Within rev-vdW-DF2, an ordered monolayer of the carboxylic acid C5H10O2 (R-COOH → RCOO* + H*, R = butyl, H* on a surface anion) on clean Cu2O(111) surface (packing density 3.23 molecules/nm², 1 per supercell) (remark: a non-stoichiometric surface may be more stable; includes a rearrangement of the surface) is found to have a number of gauche bonds in the tails of 0 per cell, a mean number of bonds to the surface of 1 per molecule and a bond length from the molecule's O to the surface's Cu of 1.85 Å.
the gas-phase dissociation Ga(EtCp)⁺ → Ga + EtCp⁺ was studied in ωB97M-V//ωB97X-D3(BJ) (remark: not checked against measurements; a ground state's spin is unsure), where its dissociation energy at 0 K equals 3.64 eV.
Within DFT-HSE06, Vac_Zr in monoclinic zirconium(IV) oxide (charge -1, spin 1/2, about C1 symmetry, nucleus: Zr with 7 O at 2.06 to 2.28 Å, 5.8 Å from the atom with the most spin) (remark: the state is in doubt) is found to have a quadrupole coupling eQVzz/h of ⁹¹Zr of -26.1 MHz, a field-gradient asymmetry η of 0.39 and a net spin on the atom (in its Voronoi cell) of 0.000 electrons.
aqueous complex formation ([Cu(H2O)6]^2+ + CH3O3S^- = [Cu(CH3O3S)(H2O)5]^+ + H2O) (ligand, in any protonation state: methanesulfonate) was studied in ωB97M-V/SMD//B3LYP-D4 with no outer waters (remark: this method missed its lab check; the method's mean absolute error on like measurements is 8.1 log units), where its log10 of the binding constant at 25 °C equals 2.7 and its standard Gibbs energy of reaction at 25 °C equals -15.5 kJ/mol.
the gas-phase reaction YCp2H → YCp2 + H was studied in a collision-limit estimate on ωB97M(2)//PBE0-D3(BJ) (remark: not checked against measurements), where its log10 of an upper bound on the high-pressure rate constant in s⁻¹ (200 °C) equals -17.7, its log10 of an upper bound on the high-pressure rate constant in s⁻¹ (300 °C) equals -11.8 and its log10 of an upper bound on the high-pressure rate constant in s⁻¹ (400 °C) equals -7.6.
gaseous Mo(MeCp)(CO)⁺ (triplet, cation of: carbonyl(methylcyclopentadienyl)molybdenum) was studied in ωB97X-D3(BJ), where its shortest Mo-C distance (center to ligand) equals 2.054 Å, its longest Mo-C distance (center to ligand) equals 2.311 Å and its C-Mo-MeCp angle equals 114 degrees.
Within PBEsol ΔSCF on r2SCAN+rVV10 geometries, an O atom (in ClMoO2; bonded to Mo, and to Ga of the surface; accepting an H bond from O) of the adsorbed product of the step O-H* + MoO2Cl2 → O-MoO2Cl* + HCl on hydroxylated β-Ga2O3(010) (5.8 terminal OH/nm², 5.8 bridging OH/nm²) (θ = 0.73 nm⁻²) (remark: its lab check passed, but had no case like this; the product may have lower forms) is found to have a core-level O 1s binding energy (from the vacuum level of the adsorbate-free surface, calibrated to one measured line) of 536.21 eV and a core-level O 1s binding-energy shift (relative to the substrate's own line) of 0.44 eV.
Cleavage through a sheet of In on Cu sites in the (111) plane of copper (Cu) in #225 (In in the uncleaved crystal, In areal density 4.52 nm⁻², i.e. 1 per 4 primitive 2D cells, uncharged cell, interlayer spacing 2.06 Å at the cut) was studied in DFT-r2SCAN, where its Bader charge of In equals 0.43 e, its shortest In-Cu distance equals 2.527 Å and its expansion normal to the sheet equals 0.26 Å.
Within B3LYP-D4/C-PCM, the second transition state in the aqueous oxidation of the Si-P bond of SiH2(OH)-PH2 (a cluster model of phosphorus-doped silicon) by HO2⁻ (3 further explicit waters, etchant at 1 mol/L, multistep oxidation; at this point: P-O forms, Si-P breaks, O-O breaks and H transfer) is found to have a Si-P distance (bond to the leaving group) of 2.502 Å and a magnitude of the imaginary frequency of 436 cm-1.
Within DFT-r2SCAN, an O atom (bonded to 1 Ga and 2 Zn; 2.82 Å from the defect) at interstitial H (charge -1; as H on metal; nearest metals Zn at 1.6 Å, Ga at 2.6 Å, Zn at 2.6 Å, Zn at 3.0 Å and Ga at 3.1 Å) in a-GaZnO (Ga:Zn = 1:1) (remark: not checked against measurements; a learned potential made the glass; usually not the lowest form at this charge; without the cell's charged background, about 0.2 eV higher per unit of positive charge; with the core hole its sign may differ) is found to have an initial-state O 1s binding-energy shift (relative to its element's mean in the defect-free film) of -0.55 eV and an initial-state O 1s binding-energy shift (relative to the same atom without the defect) of -0.33 eV.
Within HSE06 on r2SCAN geometries, an O atom (bonded to 2 In and 1 Ga at 1.85 to 2.13 Å) in amorphous In-Ga-Zn oxide (In:Ga:Zn = 2:1:1) (defect-free, quenched sample 2) (remark: such values missed their lab check; a learned potential made the glass) is found to have a quadrupole coupling C_Q of ¹⁷O of 3.74 MHz.
Within r2SCAN-D4//PBE0-D3(BJ), the gas-phase reaction B(NEt2)3 → B(NHEt)(NEt2)2 + C2H4 (remark: not checked against measurements) is found to have an activation enthalpy at 298 K (one step) of 285.9 kJ/mol.
Within DFT-r2SCAN, C on O's site next to C on O's site in bixbyite In2O3 in Ia-3 (charge +4, C1 symmetry, local vibrational mode: the 2nd highest of 6 found about its light atoms) (remark: its lab check passed, but had no case like this; further local modes may be missing) is found to have an isotope shift of the harmonic wavenumber (¹³C in place of ¹²C at both of the defect's C) of -33.6 cm-1.
a substitutional Ru impurity at a lattice site 1.2 Å beneath the (110) surface of Rh was studied in BEEF-vdW on rescaled rev-vdW-DF2 geometries (remark: the same calculation in rev-vdW-DF2 missed its lab check on pure metals), where its substitution energy (Ru taken from solid Ru, Rh returned to solid Rh) equals 0.05 eV and its segregation energy (from the like site 5.2 Å deep, negative if this site is favored) equals 0.01 eV.
Within r2SCAN ΔSCF on r2SCAN+rVV10 geometries, a Si atom (in Cl5Si2; bonded to 2 Cl and Si, and to O of the surface) of reacted Si2Cl6 (split into Cl5Si2 (on O) and Cl (on Ga)) on amorphous InGaZnO4 bearing 6.9 OH groups per square nanometer (θ = 0.86 nm⁻²) (remark: not checked against measurements; one small patch, and a learned potential made the glass; the surface is metastable, as it has a lower form; other products may be lower) is found to have a core-level Si 2p3/2 binding-energy shift (relative to Si bonded to 3 Cl and Si in gaseous Si2Cl6) of -1.75 eV, an initial-state part of the Si 2p3/2 shift (relative to Si bonded to 3 Cl and Si in gaseous Si2Cl6) of -0.83 eV and a final-state (screening) part of the Si 2p3/2 shift (relative to Si bonded to 3 Cl and Si in gaseous Si2Cl6) of -0.92 eV.
Within DFT-PBEsol, the Σ17 (223)[1-10] symmetric tilt grain boundary in fluorite NiSi2 (remark: not checked against measurements; a lower structure may exist; may depend on the cell's size) is found to have a work of separation of 1.92 J/m².
the SiF3-H + HO2⁻ reaction (Si–H oxidation in water) (3 more waters included explicitly, 1 mol dm⁻³ etchant, oxidation proceeds stepwise) was studied in DLPNO-CCSD(T)/CBS//B3LYP-D4 plus ωB97M-V/SMD solvation (remark: this method missed its lab check; the change with temperature is unreliable), where its log10 of the Eyring rate per bond in s⁻¹ (80 °C, 1 mol/L of etchant) equals 3.4.
a wurtzite-phase Al0.67Sc0.33N(0001) capacitor with SrO-terminated SrNbO3(001) top and bottom electrodes shorted together (8 cation planes thick, ordered alloy with zigzag chains of the rarer cation, cubic perovskite SrNbO3 strained to fit the film, abrupt single-domain model, at the interface that the polarization points toward) was studied in r2SCAN+rVV10 (remark: not checked against measurements; an electrode reconstructed), where its areal density of contacts from the film's Al to the electrode's O equals 4.8 per nm², its shortest length of contacts from the film's Al to the electrode's O equals 1.79 Å, its mean length of contacts from the film's Al to the electrode's O equals 1.79 Å, its areal density of contacts from the film's Sc to the electrode's O equals 1.2 per nm², its shortest length of contacts from the film's Sc to the electrode's O equals 1.96 Å and its mean length of contacts from the film's Sc to the electrode's O equals 1.96 Å.
Within ωB97M-V/SMD//B3LYP-D4, the splitting of the silicon model compound SiH2(OH)-SiH2F at the Si-Si bond by the OH⁻ anion in water (associative attack at 1 molar etchant, with 3 more water molecules included explicitly) (remark: this method missed its lab check) is found to have a Gibbs energy of the reactant complex relative to the separated reactants (25 °C) of -13.0 kJ/mol, a Gibbs energy of the first transition state relative to the separated reactants (Si-O forms and H transfer, 25 °C) of 30.6 kJ/mol, a Gibbs energy of the first intermediate relative to the separated reactants (adduct, 25 °C) of -10.7 kJ/mol, a Gibbs energy of the second transition state relative to the separated reactants (Si-Si breaks, 25 °C) of 9.3 kJ/mol, a Gibbs energy of the second intermediate relative to the separated reactants (with the bond broken and a new group on the center, 25 °C) of -19.2 kJ/mol and a Gibbs energy of the third transition state relative to the separated reactants (H transfer, 25 °C) of -14.7 kJ/mol.
Within r2SCAN+rVV10//rev-vdW-DF2, AlClI on the Al-terminated (001) surface of θ-phase CuAl2 (remark: the same calculation in rev-vdW-DF2 missed its lab check) is found to have a formation energy (against Al(s), HCl(g), HI(g) and H2(g)) of -3.25 eV.
The reaction O-H* + Ru(C6H6)(chd) → O-Ru(C6H6)(chd·H)* (Ru(C6H6)(chd) = (benzene)(1,3-cyclohexadiene)ruthenium) on amorphous TiO2 with 4.1 OH per nm² (1.46 nm² cell, gas at 10 Pa) was studied in transition-state theory on HSE06-D3(BJ)//r2SCAN+rVV10 (remark: r2SCAN+rVV10 missed its lab check on sticking probabilities; a lower path may exist; one patch of a glass that a learned potential made; the product can fall back, so it assumes a further step that takes 1 s), where its log10 of the net rate per site in s⁻¹, ignoring competing reactions (150 °C) equals 0.6, its log10 of the net rate per site in s⁻¹, ignoring competing reactions (250 °C) equals -2.0, its log10 of the net rate per site in s⁻¹, ignoring competing reactions (350 °C) equals -4.2 and its log10 of the net rate per site in s⁻¹, ignoring competing reactions (450 °C) equals -5.8.
Within DFT-r2SCAN, B impurity at the Sigma 3 (112) symmetric tilt boundary about [1-10] in bcc W (area per solute atom of 0.74 nm²) (remark: not checked against measurements) is found to have a free-surface segregation energy from an interstitial site in bulk W (negative if bound) (solute left where the cleavage finds it) of -2.43 eV.
Within r2SCAN+rVV10, epitaxial Pd strained to the in-plane lattice of Al(110) (3-layer film) is found to have a work function of 4.80 eV, a shortest distance from the first layer to substrate Al of 2.47 Å, a magnitude of the top layer's Hirshfeld spin moment per atom of 0.00 μB and a top layer's d-band centre relative to the Fermi level of -1.55 eV.
the gas-phase dissociation SiF2(NiPr2) → SiF2 + NiPr2 was studied in r2SCAN-D4//ωB97X-D3(BJ) (remark: not checked against measurements), where its bond dissociation energy at 0 K equals 2.11 eV.
Within PBE0-D3(BJ)//ωB97X-D3(BJ), the gas-phase ion-pair formation e⁻ + SiHMe3 → SiMe3⁺ + H⁻ + e⁻ (remark: not checked against measurements) is found to have a thermochemical threshold energy at 0 K of 9.45 eV.
gaseous Co(Me-amd)2 (Me-amd: N,N'-dimethylacetamidinate) was studied in ωB97M-V//PBE0-D3(BJ) (remark: a ground state's spin is unsure), where its energy of the doublet relative to the quartet equals 27.7 kJ/mol.
Within DFT-r2SCAN, slip by 1/2[1-10] on (111) in germanium (Ge) in #227 (shuffle-type slip plane) (remark: not checked against measurements) is found to have a unstable stacking fault energy (also relaxed sideways) of 1437 mJ/m² and a fraction of the slip at the energy's maximum (also relaxed sideways) of 0.5.
gaseous YCp2(SMe) was studied in PBE0-D3(BJ), where its shortest Y-C distance (centre to ligand) equals 2.615 Å, its longest Y-C distance (centre to ligand) equals 2.622 Å, its Y-S distance (centre to ligand) equals 2.574 Å, its intrinsic atomic orbital charge on the central Y equals 1.17 e and its Bader charge on the central Y equals 1.94 e.
The reaction O-H* + Hf(NEtMe)4 → O-Hf(NEtMe)3* + HNEtMe (Hf(NEtMe)4 = tetrakis(ethylmethylamido)hafnium) at a full inhibitor layer of (dimethylamino)trimethylsilane (bound by SiMe3(NMe2) + H* → SiC3H9* + C2H7N; 2.8 per nm²) on amorphous SiO2 surface bearing 4.1 OH groups per nm² (surface cell area 1.45 nm², p = 10 Pa) was studied in transition-state theory on HSE06-D3(BJ)//r2SCAN+rVV10 (remark: not checked against measurements; an unconfirmed saddle; one patch of a glass that a learned potential made; the separated products may be too high; the slab has a lower form; with estimated vibrations), where its log10 of the net rate per site in s⁻¹, ignoring competing reactions (150 °C) equals -23.8, its log10 of the net rate per site in s⁻¹, ignoring competing reactions (250 °C) equals -20.8 and its log10 of the net rate per site in s⁻¹, ignoring competing reactions (350 °C) equals -18.7.
dissociative ionization of gaseous LuS by electron impact to form Lu⁺ + S + 2 e⁻ was studied in ωB97M-V//ωB97X-D3(BJ) (remark: not checked against measurements), where its thermochemical threshold energy at 0 K equals 10.26 eV.
Within PBE0-D3(BJ)//ωB97X-D3(BJ), the gas-phase ligand exchange Pt(MeCp)(CH3)3 + SiH2Cl2 → Pt(MeCp)(CH3)2Cl + SiH2ClCH3 (remark: not checked against measurements) is found to have a reaction enthalpy at 298 K of 9.5 kJ/mol.
the gas-phase reaction Cu(triaz) → Cu + triaz (triaz: 1,3-diisopropyltriazenido) was studied in PBE0-D3(BJ), where its Cu-N distance to the leaving ligand in the reactant equals 2.017 Å, its total Wiberg-Mayer bond order to the leaving ligand equals 0.72, its Bader charge on the leaving ligand in the reactant equals -0.54 e and its electronic dissociation energy to unrelaxed fragments equals 277 kJ/mol.